Calculated properties

DFT-PBE predicts that PtNiTe2 (space group P-3m1, no. 164) has a near-Fermi-level density of states (DOS, window half-width ≈ 0.2 eV) of 0.647 states/eV per atom.

DFT-PBE predicts that TaMoIn6 (space group P4/mmm, no. 123) (+1% (100) biaxial strain) (remark: doubtful) has a near-Fermi-level density of states (DOS, window half-width ≈ 0.2 eV) of 0.297 states/eV per atom and an electron spin polarization in an energy window around EF of 25.09 %.

DFT-r2SCAN predicts that Zn4ZrSb2As2 (space group P4/mmm) (-1.5% biaxial strain in the (001) plane) has a near-Fermi-level density of states (DOS, window half-width ≈ 0.2 eV) of 0.281 states/eV per atom and a ⟨σ∥⟩ (tension positive) of -1.930 GPa.

LAK gives SiSn (space group P63/mmc, no. 194) a near-Fermi-level density of states (DOS, window half-width ≈ 0.2 eV) of 0.444 states/eV per atom, an average electron speed at the Fermi level of 10.65 10⁵ m/s and an energy difference ΔE with respect to the I-4m2 phase of 2.43 meV per atom.

DFT-r2SCAN predicts that NbWV2Si4 (space group Pmm2, no. 25) has a near-Fermi-level density of states (DOS, window half-width ≈ 0.2 eV) of 0.516 states/eV per atom.

DFT-PBEsol gives CoSe (space group P63/mmc, no. 194) (under uniaxial strain of +1% in the [0001] direction) a near-Fermi-level density of states (DOS, window half-width ≈ 0.2 eV) of 0.932 states/eV per atom, a strain energy per atom of 0.765 meV per atom and a stress along the uniaxial loading direction (positive for tension) of 1.824 GPa.

vdW-DF-cx gives Li2PbPBi (space group P4mm, no. 99) a near-Fermi-level density of states (DOS, window half-width ≈ 0.2 eV) of 0.412 states/eV per atom.

DFT-PBE predicts that NiCu3 (space group Cmmm, no. 65) ((100)-plane biaxial strain: +2.4%, cell clamped out of plane) has a near-Fermi-level density of states (DOS, window half-width ≈ 0.2 eV) of 0.541 states/eV per atom, an average electron speed at the Fermi level of 4.717 10⁵ m/s, a strain energy per atom of 13.02 meV per atom and a ⟨σ∥⟩ (tension positive) of 7.395 GPa.

DFT-PBE gives B2NSb (space group R3m, no. 160) a near-Fermi-level density of states (DOS, window half-width ≈ 0.2 eV) of 0.206 states/eV per atom and an average electron speed at the Fermi level of 4.651 10⁵ m/s.

revPBE gives Si3C2Ge (space group Imm2, no. 44) (under uniaxial strain of +0.8% in the [100] direction) a near-Fermi-level density of states (DOS, window half-width ≈ 0.2 eV) of 0.126 states/eV per atom.

DFT-PBE gives GeHf2C2Sn (space group Imm2) a near-Fermi-level density of states (DOS, window half-width ≈ 0.2 eV) of 0.258 states/eV per atom.

DFT-PBE gives Ga3AlN3P (space group P3m1, no. 156) a near-Fermi-level density of states (DOS, window half-width ≈ 0.2 eV) of 0.053 states/eV per atom.

rev-vdW-DF2 predicts that Cs2WTlF6 (space group Fm-3m, no. 225) has a near-Fermi-level density of states (DOS, window half-width ≈ 0.2 eV) of 1.623 states/eV per atom.

DFT (LDA) gives PtCoNi2Si2 (space group P3m1, no. 156) (fixed PtPdNi2Si2 cell) a near-Fermi-level density of states (DOS, window half-width ≈ 0.2 eV) of 0.477 states/eV per atom.

vdW-DF gives hcp In (space group P63/mmc) a near-Fermi-level density of states (DOS, window half-width ≈ 0.2 eV) of 0.491 states/eV per atom.

MS2 predicts that Co2NBr (space group P3m1) has a near-Fermi-level density of states (DOS, window half-width ≈ 0.2 eV) of 0.993 states/eV per atom, an average electron speed at the Fermi level of 1.822 10⁵ m/s, an electron spin polarization in an energy window around EF of -27.93 % and a largest local magnetic moment (spin contribution) of 2.217 Bohr magnetons.

DFT-PBE predicts that Hg2AuBi (space group F-43m, no. 216) (under an applied pressure of 6 GPa) has a near-Fermi-level density of states (DOS, window half-width ≈ 0.2 eV) of 0.475 states/eV per atom and an average electron speed at the Fermi level of 8.225 10⁵ m/s.

DFT-PBE predicts that TiCrSe3 (space group R3c, no. 161) has a near-Fermi-level density of states (DOS, window half-width ≈ 0.2 eV) of 0.657 states/eV per atom and an electron spin polarization in an energy window around EF of -23.92 %.

DFT (LDA) gives TiNiSi2 (space group P4/mmm) (+3% biaxial strain in the (001) plane, other dimensions held) a near-Fermi-level density of states (DOS, window half-width ≈ 0.2 eV) of 0.487 states/eV per atom, a strain energy per atom of 26.13 meV per atom and a ⟨σ∥⟩ (tension positive) of 10.64 GPa.

LAK predicts that InGaNSb (space group P3m1, no. 156) has a near-Fermi-level density of states (DOS, window half-width ≈ 0.2 eV) of 0.177 states/eV per atom.

DFT (LDA) predicts that Se (space group Pmma) (+1.2% biaxial strain in the (100) plane) has a near-Fermi-level density of states (DOS, window half-width ≈ 0.2 eV) of 0.472 states/eV per atom, a strain energy per atom of 1.965 meV per atom and a ⟨σ∥⟩ (tension positive) of 1.333 GPa.

DFT-PBEsol gives Hf4AlSiC2 (space group Pm, no. 6) (under an applied pressure of 20 GPa) a near-Fermi-level density of states (DOS, window half-width ≈ 0.2 eV) of 0.256 states/eV per atom.

vdW-DF-cx gives NiCoPt2 (space group Cmmm, no. 65) (+1% (010) biaxial strain) a near-Fermi-level density of states (DOS, window half-width ≈ 0.2 eV) of 1.313 states/eV per atom, an average electron speed at the Fermi level of 2.894 10⁵ m/s, an electron spin polarization in an energy window around EF of -58.42 % and a largest local magnetic moment (spin contribution) of 1.808 Bohr magnetons.

DFT (LDA) predicts that Sc2CO (space group R-3m, no. 166) (+1.6% (0001) biaxial strain) has a near-Fermi-level density of states (DOS, window half-width ≈ 0.2 eV) of 0.070 states/eV per atom.

DFT (LDA) predicts that Pt2GeSi (space group P4/mmm, no. 123) (under an applied pressure of 8 GPa) has a near-Fermi-level density of states (DOS, window half-width ≈ 0.2 eV) of 0.474 states/eV per atom and an average electron speed at the Fermi level of 6.958 10⁵ m/s.

DFT-r2SCAN predicts that Pt2Ni2GeSi3 (space group Pm, no. 6) (+1.6% (001) biaxial strain) has a near-Fermi-level density of states (DOS, window half-width ≈ 0.2 eV) of 0.214 states/eV per atom.

DFT-r2SCAN gives AlB2-type ThNi2 a near-Fermi-level density of states (DOS, window half-width ≈ 0.2 eV) of 1.097 states/eV per atom and an average electron speed at the Fermi level of 3.002 10⁵ m/s.

revPBE predicts that C15 NaPt2 (remark: doubtful) has a near-Fermi-level density of states (DOS, window half-width ≈ 0.2 eV) of 0.415 states/eV per atom.

DFT-r2SCAN predicts that NbH (space group I4/mmm, no. 139) (+0.75% (001) biaxial strain) has a near-Fermi-level density of states (DOS, window half-width ≈ 0.2 eV) of 0.377 states/eV per atom, an average electron speed at the Fermi level of 6.012 10⁵ m/s, a strain energy per atom of 0.711 meV per atom and a ⟨σ∥⟩ (tension positive) of 2.190 GPa.

DFT-r2SCAN gives TaTi2VSi4 (space group Pmmm, no. 47) (-3.6% (001) biaxial strain) a near-Fermi-level density of states (DOS, window half-width ≈ 0.2 eV) of 0.511 states/eV per atom.

LAK gives TaCu (space group R-3m, no. 166) (+2.25% (0001) biaxial strain) a near-Fermi-level density of states (DOS, window half-width ≈ 0.2 eV) of 0.638 states/eV per atom and an average electron speed at the Fermi level of 5.295 10⁵ m/s.

DFT (LDA) predicts that WMoP2Br2 (space group P-6m2) (at 2 GPa) has a near-Fermi-level density of states (DOS, window half-width ≈ 0.2 eV) of 0.911 states/eV per atom.